{"compound": "(110) ordered Mg0.5Hg0.5S surface", "space_group": "P4/mmm", "system": "8.1 Å film", "method": "DFT (r2SCAN)", "computed E_gap [eV]": 0.00}
{"compound": "ReMoS4", "space_group": "Pmma", "system": "atomically thin sheet, 1 layer", "method": "DFT (r2SCAN)", "computed E_gap [eV]": 0.00}
{"compound": "VHf3O8", "space_group": "C2/m", "method": "DFT (r2SCAN)", "computed E_gap [eV]": 0.44}
{"compound": "RuNi2Si6", "space_group": "P-3m1", "system": "(10-10) surface, 10.0 Å film", "method": "BLYP", "computed E_gap [eV]": 0.00}